Simulation summary

Ba$_3$Nb$_2$O$_8$(01$\bar{1}$2) (R$\bar{3}$m) on a SrCO$_3$(001) (Pnma) substrate, coincidence cell 2 | r2SCAN+rVV10 with HSE06 band edges | valence band offset E$_v$(film) − E$_v$(substrate) -0.320 eV | conduction band offset E$_c$(film) − E$_c$(substrate) -0.532 eV
LaOF(100) (P4/nmm) on an InSb(110) (F$\bar{4}$3m) substrate | r2SCAN+rVV10 with HSE06 band edges | valence band offset E$_v$(film) − E$_v$(substrate) -2.68 eV | conduction band offset E$_c$(film) − E$_c$(substrate) 3.63 eV
GdScO$_3$(110) (Pnma) on a BaSiO$_3$(001) (P2$_1$2$_1$2$_1$) substrate | r2SCAN+rVV10 with HSE06 band edges (remark: 4f levels left out) | valence band offset E$_v$(film) − E$_v$(substrate) 1.69 eV | conduction band offset E$_c$(film) − E$_c$(substrate) 1.51 eV
AlNbO$_4$(20$\bar{1}$) (C2/m) on a TiO$_2$(100) (P4$_2$/mnm) substrate | r2SCAN+rVV10 with HSE06 band edges | valence band offset E$_v$(film) − E$_v$(substrate) 0.893 eV | conduction band offset E$_c$(film) − E$_c$(substrate) 2.63 eV
LaCuOS(001) (P4/nmm) on a GeO$_2$(100) (P4$_2$/mnm) substrate | r2SCAN+rVV10 with HSE06 band edges | valence band offset E$_v$(film) − E$_v$(substrate) 3.46 eV | conduction band offset E$_c$(film) − E$_c$(substrate) 2.57 eV
I41/a HfGeO4(001) on Fm-3m SrPo(100) | r2SCAN+rVV10 with HSE06 band edges | valence band offset E$_v$(film) − E$_v$(substrate) -4.50 eV | conduction band offset E$_c$(film) − E$_c$(substrate) 0.250 eV
LaP(100) (Fm$\bar{3}$m) on an InP(110) (F$\bar{4}$3m) substrate, coincidence cell 2 | r2SCAN+rVV10 with HSE06 band edges | valence band offset E$_v$(film) − E$_v$(substrate) 1.08 eV | conduction band offset E$_c$(film) − E$_c$(substrate) -0.226 eV
CuGaO$_2$(01$\bar{1}$2) (R$\bar{3}$m) on a Ba$_2$ZnO$_3$(001) (C2/c) substrate | r2SCAN+rVV10 with HSE06 band edges | valence band offset E$_v$(film) − E$_v$(substrate) 0.711 eV | conduction band offset E$_c$(film) − E$_c$(substrate) -1.32 eV
RbF(100) (Fm$\bar{3}$m) on a MoSe$_2$(0001) (P6$_3$/mmc) substrate | r2SCAN+rVV10 with HSE06 band edges | valence band offset E$_v$(film) − E$_v$(substrate) -2.54 eV | conduction band offset E$_c$(film) − E$_c$(substrate) 3.80 eV
Pnma NaMgF3(010) on P63mc ZnO(11-20) | r2SCAN+rVV10 with HSE06 band edges | valence band offset E$_v$(film) − E$_v$(substrate) -3.52 eV | conduction band offset E$_c$(film) − E$_c$(substrate) 3.57 eV
P63/mmc Li3As(10-10) on P63/mmc BN(0001), fit 2 | r2SCAN+rVV10 with HSE06 band edges | valence band offset E$_v$(film) − E$_v$(substrate) 3.77 eV | conduction band offset E$_c$(film) − E$_c$(substrate) -0.669 eV
NaTmS$_2$(10$\bar{1}$4) (R$\bar{3}$m) on a KMgF$_3$(100) (Pm$\bar{3}$m) substrate | r2SCAN+rVV10 with HSE06 band edges (remark: 4f levels left out) | valence band offset E$_v$(film) − E$_v$(substrate) 4.40 eV | conduction band offset E$_c$(film) − E$_c$(substrate) -2.23 eV
CdCl$_2$(0001) (R$\bar{3}$m) on a Ge(111) (Fd$\bar{3}$m) substrate | r2SCAN+rVV10 with HSE06 band edges | valence band offset E$_v$(film) − E$_v$(substrate) -4.00 eV | conduction band offset E$_c$(film) − E$_c$(substrate) 0.190 eV
TiO$_2$(101) (I4$_1$/amd) on a BN(110) (F$\bar{4}$3m) substrate | r2SCAN+rVV10 with HSE06 band edges | valence band offset E$_v$(film) − E$_v$(substrate) -1.82 eV | conduction band offset E$_c$(film) − E$_c$(substrate) -4.01 eV
Ag$_2$SO$_4$(111) (Fddd) on a BaTiO$_3$(100) (Amm2) substrate, coincidence cell 2 | r2SCAN+rVV10 with HSE06 band edges | valence band offset E$_v$(film) − E$_v$(substrate) 0.883 eV | conduction band offset E$_c$(film) − E$_c$(substrate) 0.531 eV
SnF$_4$(001) (I4/mmm) on a WSe$_2$(0001) (P6$_3$/mmc) substrate, coincidence cell 2 | r2SCAN+rVV10 with HSE06 band edges | valence band offset E$_v$(film) − E$_v$(substrate) -5.27 eV | conduction band offset E$_c$(film) − E$_c$(substrate) -1.15 eV